Relaxed structures from a DFT study of these cases:
- MoO2Cl2 adsorbed on a full inhibitor layer of octylphosphonic acid (bound by OctPO3H2 → PC8H18O3* + ½ H2; 5.0 per nm²) on bare TiN(100)
- the reaction [C8H17O3P]H* + MoO2Cl2 → [C8H17O3P]MoOCl2(OH)* at a full inhibitor layer of octylphosphonic acid (bound by OctPO3H2 → PC8H18O3* + ½ H2; 5.0 per nm²) on bare TiN(100)
- the reaction MoO2Cl2 → MoO2Cl* + Cl* at a full inhibitor layer of octylphosphonic acid (bound by OctPO3H2 → PC8H18O3* + ½ H2; 5.0 per nm²) on bare TiN(100)
- MoO2Cl2 adsorbed on a full inhibitor layer of octylphosphonic acid (bound by OctPO3H2 → PC8H18O3* + ½ H2; 5.0 per nm²), less one molecule per cell, on bare TiN(100)
- the reaction [C8H17O3P]H* + MoO2Cl2 → [C8H17O3P]MoOCl2(OH)* at a full inhibitor layer of octylphosphonic acid (bound by OctPO3H2 → PC8H18O3* + ½ H2; 5.0 per nm²), less one molecule per cell, on bare TiN(100)
- the reaction MoO2Cl2 → MoO2Cl* + Cl* at a full inhibitor layer of octylphosphonic acid (bound by OctPO3H2 → PC8H18O3* + ½ H2; 5.0 per nm²), less one molecule per cell, on bare TiN(100)

They can include metastable forms and reference structures, such as a clean host or a free molecule. Learned potentials proposed many of the starting structures, and made any amorphous part.

A slab (C64Cl2H144MoN80O26P8Ti80), relaxed in r2SCAN+rVV10 with the first 80 atoms held:
405
Lattice="13.3585 0 0 0 13.3585 0 0 0 32.5" pbc="T T F"
N 0 0 6
N 6.679 0 6
Ti 4.676 0.668 6
Ti 11.355 0.668 6
N 2.672 1.336 6
N 9.351 1.336 6
Ti 0.668 2.004 6
Ti 7.347 2.004 6
N 5.343 2.672 6
N 12.023 2.672 6
Ti 3.34 3.34 6
Ti 10.019 3.34 6
N 1.336 4.008 6
N 8.015 4.008 6
Ti 6.011 4.676 6
Ti 12.691 4.676 6
N 4.008 5.343 6
N 10.687 5.343 6
Ti 2.004 6.011 6
Ti 8.683 6.011 6
N 0 6.679 6
N 6.679 6.679 6
Ti 4.676 7.347 6
Ti 11.355 7.347 6
N 2.672 8.015 6
N 9.351 8.015 6
Ti 0.668 8.683 6
Ti 7.347 8.683 6
N 5.343 9.351 6
N 12.023 9.351 6
Ti 3.34 10.019 6
Ti 10.019 10.019 6
N 1.336 10.687 6
N 8.015 10.687 6
Ti 6.011 11.355 6
Ti 12.691 11.355 6
N 4.008 12.023 6
N 10.687 12.023 6
Ti 2.004 12.691 6
Ti 8.683 12.691 6
Ti 0 0 8.112
Ti 6.679 0 8.112
N 4.676 0.668 8.112
N 11.355 0.668 8.112
Ti 2.672 1.336 8.112
Ti 9.351 1.336 8.112
N 0.668 2.004 8.112
N 7.347 2.004 8.112
Ti 5.343 2.672 8.112
Ti 12.023 2.672 8.112
N 3.34 3.34 8.112
N 10.019 3.34 8.112
Ti 1.336 4.008 8.112
Ti 8.015 4.008 8.112
N 6.011 4.676 8.112
N 12.691 4.676 8.112
Ti 4.008 5.343 8.112
Ti 10.687 5.343 8.112
N 2.004 6.011 8.112
N 8.683 6.011 8.112
Ti 0 6.679 8.112
Ti 6.679 6.679 8.112
N 4.676 7.347 8.112
N 11.355 7.347 8.112
Ti 2.672 8.015 8.112
Ti 9.351 8.015 8.112
N 0.668 8.683 8.112
N 7.347 8.683 8.112
Ti 5.343 9.351 8.112
Ti 12.023 9.351 8.112
N 3.34 10.019 8.112
N 10.019 10.019 8.112
Ti 1.336 10.687 8.112
Ti 8.015 10.687 8.112
N 6.011 11.355 8.112
N 12.691 11.355 8.112
Ti 4.008 12.023 8.112
Ti 10.687 12.023 8.112
N 2.004 12.691 8.112
N 8.683 12.691 8.112
N 0 0.001 10.231
Ti 4.7 0.668 10.225
Ti 11.333 0.677 10.212
N 2.672 1.334 10.232
Ti 0.654 2.031 10.213
Ti 7.361 2.003 10.222
N 5.349 2.668 10.248
Ti 10.028 3.346 10.231
Ti 3.348 3.354 10.213
Ti 6.005 4.662 10.23
Ti 12.685 4.676 10.225
Ti 1.996 6.004 10.231
Ti 8.704 6.009 10.228
N 6.68 6.68 10.246
Ti 4.657 7.354 10.226
Ti 11.356 7.352 10.234
Ti 0.681 8.681 10.221
Ti 7.346 8.702 10.23
N 12.024 9.348 10.245
Ti 3.347 10.018 10.226
Ti 10.012 10.014 10.224
N 1.335 10.683 10.248
Ti 6.002 11.34 10.231
Ti 12.677 11.343 10.216
Ti 2.02 12.663 10.211
Ti 8.669 12.686 10.234
N 9.349 1.337 10.262
N 12.02 2.673 10.26
N 1.335 4.01 10.253
N 8.019 4.01 10.255
N 4.006 5.348 10.255
N 10.692 5.347 10.268
N -0.001 6.68 10.266
N 2.668 8.012 10.259
N 9.347 8.015 10.257
N 5.343 9.345 10.274
N 8.011 10.69 10.268
N 4.013 12.023 10.255
N 10.679 12.024 10.251
N 6.68 13.354 10.262
Ti 0.005 0.001 12.207
Ti 2.672 1.331 12.209
Ti 6.677 6.677 12.232
N 11.372 0.65 12.276
N 4.662 0.689 12.305
N 0.675 1.984 12.333
N 7.352 1.983 12.281
Ti 5.35 2.683 12.347
N 3.349 3.313 12.277
N 10.022 3.359 12.299
N 6.006 4.694 12.315
N 12.711 4.658 12.287
N 1.991 6.019 12.316
N 4.684 7.324 12.297
N 11.362 7.365 12.287
N 0.671 8.672 12.282
Ti 12.039 9.37 12.341
N 3.327 10.035 12.292
N 10.029 10.022 12.267
N 6.014 11.332 12.296
N 12.683 11.385 12.294
Ti 10.67 12.031 12.347
N 1.995 12.704 12.334
N 8.67 12.711 12.309
Ti 6.673 0.007 12.376
Ti 9.353 1.333 12.404
Ti 12.043 2.662 12.409
Ti 1.324 3.981 12.379
Ti 8.027 4.016 12.365
Ti 3.989 5.333 12.357
Ti 10.7 5.346 12.417
N 8.68 6.015 12.35
Ti 0.006 6.689 12.391
Ti 2.662 8.008 12.4
Ti 9.337 8.017 12.382
N 7.335 8.675 12.353
Ti 1.339 10.704 12.353
Ti 8.002 10.674 12.414
Ti 3.993 12.024 12.384
Ti 5.342 9.34 12.457
O 9.608 1.401 14.361
O 11.895 2.514 14.393
O 5.545 2.8 14.416
O 7.875 3.806 14.352
O 1.533 3.954 14.363
O 3.77 5.168 14.436
O 10.991 5.413 14.372
O 2.81 8.085 14.361
O 9.542 8.168 14.4
O 5.076 9.205 14.419
O 12.189 9.505 14.353
O 1.158 10.594 14.38
O 8.219 10.777 14.389
O 10.448 11.972 14.425
O 4.162 12.113 14.353
O 13.188 6.649 14.476
H 10.473 8.453 14.479
O 6.439 13.274 14.45
H 5.092 5.132 15.129
H 11.741 11.843 15.127
H 4.853 1.663 15.168
P 10.68 2.08 15.212
P 6.612 3.618 15.18
P 2.531 4.708 15.228
P 3.848 8.795 15.237
P 13.227 10.29 15.156
P 5.142 12.902 15.205
P 11.978 6.137 15.295
H 1.156 6.365 15.286
H 2.521 10.471 15.285
P 9.222 11.525 15.25
H 7.768 13.087 15.329
H 9.413 3.814 15.392
O 6.003 5.007 15.559
O 12.63 11.672 15.593
O 4.45 0.88 15.664
O 8.685 5.672 15.918
O 1.848 5.944 15.884
O 3.174 10.047 15.901
O 8.504 12.746 15.917
O 10.013 3.287 15.962
O 11.252 7.296 16.027
H 11.85 0.286 16.189
Mo 9.217 7.209 16.17
H 3.564 2.849 16.262
H 13.199 4.358 16.33
Cl 7.261 8.397 16.274
H 10.502 9.844 16.316
H 7.675 1.95 16.416
H 4.989 7.07 16.38
H 0.971 8.637 16.396
H 6.172 11.17 16.378
C 11.204 1.07 16.584
C 2.95 3.673 16.625
C 6.993 2.759 16.7
C 12.483 5.107 16.673
C 4.227 7.796 16.667
C 0.243 9.411 16.66
C 9.765 10.573 16.669
C 5.501 11.98 16.691
H 1.992 3.22 16.91
H 11.569 4.573 16.943
H 3.306 7.241 16.86
H 12.685 8.886 16.944
H 10.297 0.592 16.961
H 6.062 2.285 17.027
H 8.872 10.022 16.975
H 4.56 11.498 16.967
H 12.837 2.276 17.335
H 8.451 4.149 17.502
H 1.617 10.867 17.49
H 4.538 4.813 17.558
H 0.466 6.543 17.607
H 11.235 11.848 17.628
H 6.939 13.348 17.579
C 11.922 1.81 17.714
H 5.442 9.267 17.707
C 7.587 3.584 17.843
C 3.589 4.346 17.838
C 0.755 10.276 17.809
C 12.978 5.912 17.882
C 4.657 8.546 17.932
C 10.313 11.325 17.886
C 6.072 12.757 17.879
H 11.287 2.62 18.088
H 13.337 10.987 18.105
H 5.318 0.104 18.246
H 6.856 4.324 18.184
H 2.939 5.15 18.197
H 12.175 6.578 18.21
H 9.588 12.083 18.203
H 3.814 9.118 18.326
H 12.901 0.056 18.493
H 5.872 6.872 18.499
Cl 9.431 7.187 18.507
H 8.661 1.889 18.597
H 4.447 2.516 18.587
H 7.198 11.076 18.608
H 0.745 4.263 18.704
H 1.808 8.606 18.651
H 11.223 9.541 18.67
C 12.262 0.868 18.864
C 8.018 2.688 18.994
C 3.829 3.342 18.962
C 0.027 5.02 19.045
C 5.171 7.566 18.98
C 1.151 9.413 18.998
C 10.571 10.348 19.027
C 6.488 11.815 19.005
H 11.339 0.392 19.218
H 2.873 2.889 19.257
H 9.632 9.852 19.295
H 5.617 11.238 19.342
H 7.146 2.184 19.431
H 12.51 4.467 19.403
H 4.337 6.957 19.354
H 0.262 8.915 19.403
H 9.661 3.919 19.631
H 0.523 2.02 19.698
H 2.738 10.695 19.669
H 1.541 6.326 19.841
H 6.763 8.771 19.752
H 5.451 4.419 19.877
H 8.001 13.088 19.857
C 12.945 1.558 20.036
H 12.143 11.447 20.007
C 8.78 3.439 20.077
C 5.887 8.236 20.141
C 1.857 10.194 20.094
C 4.501 3.961 20.179
C 0.642 5.804 20.198
C 7.117 12.531 20.193
C 11.191 10.97 20.266
H 12.314 2.383 20.39
H 8.161 4.261 20.461
H 13.305 6.59 20.518
H 1.201 10.995 20.458
H 3.883 4.785 20.559
H 5.239 8.994 20.602
H 10.545 11.774 20.646
H 6.417 13.284 20.579
H 6.935 6.456 20.712
H 9.815 1.71 20.827
H 0.485 13.137 20.847
H 5.311 2.104 20.905
H 2.901 8.489 20.877
H 8.199 10.823 20.934
H 1.631 4.093 21.048
H 12.019 9.113 20.971
C 13.23 0.618 21.198
C 9.207 2.536 21.224
C 6.337 7.238 21.197
C 4.761 2.967 21.302
C 2.29 9.318 21.26
C 7.514 11.588 21.322
C 1.007 4.93 21.39
C 11.428 9.947 21.371
H 12.286 0.175 21.542
H 5.457 6.732 21.619
H 8.319 2.066 21.668
H 3.806 2.57 21.671
H 1.406 8.854 21.716
H 10.469 9.509 21.676
H 6.628 11.043 21.671
H 0.096 4.473 21.797
H 10.881 3.725 21.875
H 8.06 8.312 21.897
H 3.943 10.559 21.857
H 1.548 1.669 22.045
H 6.509 3.942 22.081
H 2.649 6.136 22.088
H 9.057 12.842 22.154
C 9.99 3.255 22.313
C 7.153 7.861 22.32
C 3.076 10.07 22.323
H 13.113 10.932 22.271
C 0.569 1.293 22.37
C 5.546 3.573 22.456
C 1.74 5.675 22.497
C 8.168 12.297 22.501
C 12.141 10.53 22.583
H 13.356 2.177 22.677
H 9.384 4.079 22.712
H 2.458 10.882 22.729
H 5.016 4.457 22.834
H 6.588 8.685 22.775
H 8.078 6.025 22.933
H 1.12 6.508 22.854
H 7.485 13.062 22.892
H 4.163 8.366 23.042
H 11.572 11.388 22.965
H 11.027 1.525 23.051
H 6.288 1.707 23.214
H 9.235 10.583 23.235
H 2.701 3.932 23.302
H 12.873 8.646 23.313
H 1.295 12.833 23.253
C 7.539 6.859 23.399
C 10.408 2.336 23.453
C 3.554 9.177 23.459
C 0.752 0.373 23.569
C 5.793 2.605 23.604
C 8.566 11.356 23.63
C 2.115 4.781 23.672
C 12.355 9.528 23.71
H 6.628 6.425 23.829
H 13.127 0.024 23.906
H 9.516 1.854 23.871
H 2.688 8.694 23.926
H 4.83 2.269 24.008
H 7.677 10.824 23.987
H 1.204 4.349 24.102
H 9.318 7.879 24.093
H 11.381 9.172 24.066
H 5.224 10.419 24.058
H 12.055 3.559 24.158
H 7.606 3.542 24.332
H 3.817 5.944 24.347
H 2.482 1.37 24.412
C 8.391 7.469 24.502
C 4.353 9.936 24.509
H 0.775 10.449 24.539
H 10.136 12.601 24.461
C 11.163 3.066 24.555
C 1.488 1.039 24.723
C 6.635 3.215 24.716
C 2.897 5.513 24.753
C 9.237 12.073 24.793
C 13.147 10.113 24.871
H 10.538 3.839 25.01
H 7.862 8.288 24.997
H 3.747 10.72 24.971
H 0.945 1.919 25.076
H 6.141 4.09 25.144
H 2.311 6.335 25.173
H 8.568 12.817 25.233
H 11.482 2.385 25.347
H 8.658 6.734 25.263
H 4.709 9.276 25.302
H 12.633 10.978 25.297
H 6.817 2.504 25.524
H 1.611 0.359 25.568
H 3.173 4.847 25.573
H 9.53 11.377 25.581
H 13.294 9.384 25.67

A slab (C64Cl2H144MoN80O26P8Ti80, net moment 1 μB), relaxed in r2SCAN+rVV10 with the first 80 atoms held:
405
Lattice="13.3585 0 0 0 13.3585 0 0 0 32.5" pbc="T T F"
N 0 0 6
N 6.679 0 6
Ti 4.676 0.668 6
Ti 11.355 0.668 6
N 2.672 1.336 6
N 9.351 1.336 6
Ti 0.668 2.004 6
Ti 7.347 2.004 6
N 5.343 2.672 6
N 12.023 2.672 6
Ti 3.34 3.34 6
Ti 10.019 3.34 6
N 1.336 4.008 6
N 8.015 4.008 6
Ti 6.011 4.676 6
Ti 12.691 4.676 6
N 4.008 5.343 6
N 10.687 5.343 6
Ti 2.004 6.011 6
Ti 8.683 6.011 6
N 0 6.679 6
N 6.679 6.679 6
Ti 4.676 7.347 6
Ti 11.355 7.347 6
N 2.672 8.015 6
N 9.351 8.015 6
Ti 0.668 8.683 6
Ti 7.347 8.683 6
N 5.343 9.351 6
N 12.023 9.351 6
Ti 3.34 10.019 6
Ti 10.019 10.019 6
N 1.336 10.687 6
N 8.015 10.687 6
Ti 6.011 11.355 6
Ti 12.691 11.355 6
N 4.008 12.023 6
N 10.687 12.023 6
Ti 2.004 12.691 6
Ti 8.683 12.691 6
Ti 0 0 8.112
Ti 6.679 0 8.112
N 4.676 0.668 8.112
N 11.355 0.668 8.112
Ti 2.672 1.336 8.112
Ti 9.351 1.336 8.112
N 0.668 2.004 8.112
N 7.347 2.004 8.112
Ti 5.343 2.672 8.112
Ti 12.023 2.672 8.112
N 3.34 3.34 8.112
N 10.019 3.34 8.112
Ti 1.336 4.008 8.112
Ti 8.015 4.008 8.112
N 6.011 4.676 8.112
N 12.691 4.676 8.112
Ti 4.008 5.343 8.112
Ti 10.687 5.343 8.112
N 2.004 6.011 8.112
N 8.683 6.011 8.112
Ti 0 6.679 8.112
Ti 6.679 6.679 8.112
N 4.676 7.347 8.112
N 11.355 7.347 8.112
Ti 2.672 8.015 8.112
Ti 9.351 8.015 8.112
N 0.668 8.683 8.112
N 7.347 8.683 8.112
Ti 5.343 9.351 8.112
Ti 12.023 9.351 8.112
N 3.34 10.019 8.112
N 10.019 10.019 8.112
Ti 1.336 10.687 8.112
Ti 8.015 10.687 8.112
N 6.011 11.355 8.112
N 12.691 11.355 8.112
Ti 4.008 12.023 8.112
Ti 10.687 12.023 8.112
N 2.004 12.691 8.112
N 8.683 12.691 8.112
N 0 0.001 10.232
Ti 4.699 0.669 10.225
Ti 11.333 0.677 10.212
N 2.672 1.334 10.232
Ti 0.654 2.031 10.214
Ti 7.361 2.004 10.223
N 5.349 2.669 10.249
Ti 10.028 3.345 10.232
Ti 3.347 3.354 10.213
Ti 6.006 4.662 10.23
Ti 12.685 4.675 10.227
Ti 1.997 6.004 10.232
Ti 8.704 6.008 10.231
N 6.68 6.68 10.246
Ti 4.656 7.354 10.226
Ti 11.356 7.353 10.234
Ti 0.681 8.682 10.222
Ti 7.346 8.702 10.231
N 12.024 9.349 10.245
Ti 3.347 10.018 10.227
Ti 10.012 10.016 10.224
N 1.335 10.684 10.249
Ti 6.002 11.341 10.231
Ti 12.677 11.343 10.216
Ti 2.019 12.663 10.212
Ti 8.669 12.686 10.234
N 9.349 1.337 10.262
N 12.02 2.672 10.261
N 1.335 4.011 10.254
N 8.019 4.01 10.255
N 4.006 5.348 10.255
N 10.693 5.347 10.268
N -0.001 6.68 10.267
N 2.668 8.013 10.26
N 9.347 8.015 10.257
N 5.342 9.346 10.274
N 8.011 10.69 10.267
N 4.012 12.023 10.255
N 10.679 12.025 10.251
N 6.68 13.354 10.262
Ti 0.004 0.001 12.208
Ti 2.671 1.332 12.209
Ti 6.677 6.677 12.232
N 11.372 0.649 12.276
N 4.661 0.689 12.305
N 0.676 1.984 12.334
N 7.352 1.983 12.281
Ti 5.35 2.684 12.345
N 3.35 3.314 12.277
N 10.022 3.358 12.3
N 6.006 4.694 12.316
N 12.711 4.658 12.289
N 1.991 6.019 12.317
N 4.683 7.325 12.298
N 11.361 7.365 12.289
N 0.67 8.673 12.283
Ti 12.038 9.369 12.34
N 3.326 10.036 12.291
N 10.028 10.023 12.267
N 6.014 11.333 12.296
N 12.682 11.385 12.296
Ti 10.67 12.03 12.348
N 1.995 12.704 12.334
N 8.67 12.71 12.309
Ti 6.673 0.008 12.375
Ti 9.353 1.332 12.403
Ti 12.043 2.662 12.41
Ti 1.325 3.983 12.38
Ti 8.028 4.017 12.362
Ti 3.989 5.335 12.356
Ti 10.7 5.347 12.41
N 8.68 6.016 12.354
Ti 0.006 6.689 12.387
Ti 2.662 8.009 12.399
Ti 9.336 8.016 12.362
N 7.336 8.675 12.355
Ti 1.337 10.704 12.354
Ti 8.001 10.674 12.411
Ti 3.993 12.024 12.383
Ti 5.342 9.341 12.453
O 9.611 1.39 14.362
O 11.898 2.507 14.399
O 5.541 2.802 14.416
O 7.876 3.802 14.357
O 1.536 3.959 14.367
O 3.774 5.174 14.438
O 10.992 5.407 14.376
O 2.806 8.088 14.363
O 9.565 8.178 14.411
O 5.07 9.212 14.42
O 12.188 9.495 14.36
O 1.152 10.594 14.384
O 8.212 10.774 14.39
O 10.446 11.964 14.43
O 4.161 12.114 14.354
O 13.186 6.652 14.487
H 10.5 8.453 14.479
O 6.438 13.277 14.453
H 5.097 5.14 15.129
H 11.736 11.833 15.137
H 4.847 1.665 15.166
P 10.682 2.07 15.214
P 6.609 3.616 15.179
P 2.535 4.713 15.23
P 3.842 8.801 15.236
P 13.225 10.281 15.163
P 9.215 11.52 15.249
P 5.139 12.905 15.204
P 11.983 6.118 15.297
H 1.16 6.37 15.291
H 2.512 10.474 15.286
H 7.763 13.085 15.329
H 9.381 3.771 15.377
O 6.008 5.009 15.559
O 12.621 11.657 15.61
O 4.446 0.882 15.663
O 8.706 5.667 15.901
O 1.853 5.95 15.887
O 3.168 10.052 15.901
O 8.499 12.742 15.917
O 10.005 3.277 15.955
O 11.245 7.267 16.051
H 11.862 0.287 16.203
Mo 9.224 7.208 16.155
Cl 7.252 8.362 16.189
H 3.581 2.863 16.266
H 13.211 4.341 16.326
H 10.486 9.834 16.317
H 7.674 1.952 16.42
H 4.975 7.069 16.381
H 0.976 8.625 16.394
H 6.171 11.176 16.38
C 11.2 1.062 16.59
C 2.957 3.68 16.627
C 6.988 2.759 16.701
C 12.492 5.085 16.673
C 4.225 7.807 16.67
C 0.248 9.398 16.663
C 9.749 10.564 16.67
C 5.5 11.985 16.693
H 10.292 0.572 16.95
H 2.003 3.217 16.908
H 11.579 4.545 16.937
H 3.301 7.262 16.875
H 12.691 8.871 16.946
H 6.058 2.282 17.026
H 8.853 10.015 16.973
H 4.559 11.503 16.97
H 12.81 2.274 17.384
H 8.441 4.153 17.503
H 1.626 10.842 17.508
H 4.53 4.834 17.568
H 0.473 6.513 17.621
H 11.223 11.828 17.634
H 6.94 13.353 17.576
C 11.887 1.804 17.74
H 5.471 9.266 17.691
C 7.575 3.591 17.842
C 3.585 4.357 17.844
C 0.759 10.255 17.82
C 12.981 5.884 17.889
C 4.674 8.561 17.925
C 10.297 11.311 17.889
C 6.071 12.766 17.878
H 11.24 2.61 18.098
H 13.343 10.968 18.116
H 5.318 0.116 18.241
H 6.84 4.331 18.175
H 2.925 5.155 18.2
H 12.179 6.551 18.215
H 9.576 12.073 18.205
H 3.842 9.154 18.315
H 12.849 0.049 18.54
H 5.886 6.893 18.519
Cl 9.374 7.197 18.492
H 8.655 1.908 18.616
H 4.464 2.54 18.6
H 7.19 11.083 18.617
H 0.74 4.23 18.712
H 1.808 8.58 18.661
H 11.192 9.519 18.673
C 12.201 0.861 18.896
C 7.998 2.701 19.001
C 3.83 3.357 18.969
C 5.171 7.586 18.983
C 1.143 9.382 19.006
C 10.545 10.331 19.03
C 6.484 11.829 19.009
C 0.019 4.986 19.05
H 11.271 0.385 19.229
H 2.877 2.889 19.255
H 4.332 6.973 19.341
H 9.601 9.843 19.295
H 7.123 2.188 19.422
H 12.498 4.43 19.396
H 0.249 8.877 19.394
H 5.61 11.259 19.351
H 9.618 3.945 19.67
H 2.722 10.652 19.724
H 0.444 2.011 19.77
H 6.739 8.8 19.795
H 5.427 4.455 19.902
H 1.526 6.284 19.873
H 8.014 13.088 19.852
H 12.125 11.41 20.02
C 12.858 1.55 20.085
C 8.73 3.461 20.097
C 1.83 10.15 20.124
C 4.479 3.985 20.193
C 0.623 5.761 20.215
C 5.855 8.263 20.161
C 7.119 12.549 20.191
C 11.166 10.943 20.273
H 12.219 2.374 20.426
H 8.097 4.279 20.464
H 13.282 6.546 20.533
H 1.169 10.95 20.483
H 3.846 4.801 20.565
H 5.19 9.021 20.598
H 6.43 13.319 20.565
H 10.526 11.753 20.65
H 6.898 6.494 20.781
H 9.753 1.737 20.877
H 5.318 2.146 20.935
H 2.856 8.435 20.909
H 0.374 13.123 20.912
H 11.968 9.075 20.978
H 8.165 10.83 20.957
H 1.607 4.048 21.066
C 6.275 7.274 21.238
C 13.116 0.607 21.252
C 9.135 2.564 21.257
C 4.738 2.995 21.321
C 2.232 9.257 21.288
C 7.496 11.615 21.334
C 0.969 4.876 21.404
C 11.383 9.914 21.376
H 12.164 0.168 21.578
H 5.385 6.762 21.629
H 8.238 2.093 21.682
H 3.784 2.575 21.667
H 1.336 8.783 21.709
H 10.416 9.487 21.671
H 6.598 11.094 21.69
H 0.053 4.407 21.786
H 10.796 3.752 21.941
H 7.962 8.364 22.002
H 3.87 10.479 21.965
H 1.416 1.665 22.129
H 6.445 4.011 22.142
H 2.586 6.085 22.158
H 9.071 12.839 22.152
H 13.071 10.874 22.3
C 0.437 1.277 22.439
C 9.891 3.29 22.359
C 7.039 7.913 22.388
C 2.985 9.988 22.39
C 5.481 3.618 22.494
C 1.67 5.612 22.538
C 8.165 12.326 22.503
C 12.09 10.483 22.598
H 13.211 2.153 22.747
H 9.278 4.12 22.734
H 6.451 8.74 22.807
H 2.356 10.795 22.79
H 4.922 4.489 22.859
H 1.035 6.435 22.891
H 7.502 13.118 22.876
H 11.528 11.347 22.976
H 10.894 1.558 23.14
H 7.941 6.088 23.068
H 4.037 8.264 23.115
H 6.254 1.771 23.27
H 2.631 3.868 23.343
H 12.794 8.59 23.332
H 9.172 10.591 23.272
H 1.176 12.818 23.313
C 10.275 2.381 23.519
C 7.379 6.927 23.497
C 3.415 9.069 23.526
C 0.613 0.346 23.63
C 5.723 2.654 23.647
C 2.022 4.702 23.709
C 12.274 9.474 23.723
C 8.529 11.393 23.651
H 9.369 1.913 23.923
H 6.45 6.495 23.89
H 2.53 8.58 23.947
H 12.988 13.337 23.947
H 4.759 2.291 24.023
H 7.621 10.899 24.016
H 1.104 4.25 24.101
H 11.291 9.124 24.058
H 11.925 3.586 24.246
H 5.072 10.28 24.225
H 9.12 7.963 24.26
H 7.488 3.641 24.428
H 2.31 1.365 24.514
H 3.686 5.874 24.461
H 10.141 12.597 24.462
C 11.014 3.116 24.628
C 8.176 7.555 24.63
C 4.175 9.798 24.624
H 0.685 10.373 24.596
C 1.318 1.01 24.805
C 6.516 3.286 24.783
C 2.758 5.425 24.828
C 9.222 12.11 24.801
C 13.047 10.047 24.904
H 10.391 3.908 25.052
H 7.621 8.378 25.089
H 3.558 10.579 25.076
H 0.753 1.874 25.162
H 5.985 4.146 25.198
H 2.148 6.231 25.243
H 8.579 12.887 25.224
H 12.532 10.916 25.322
H 11.3 2.444 25.439
H 8.408 6.831 25.413
H 4.488 9.118 25.419
H 1.441 0.321 25.643
H 6.694 2.579 25.595
H 3.015 4.746 25.644
H 9.487 11.42 25.605
H 13.168 9.313 25.703
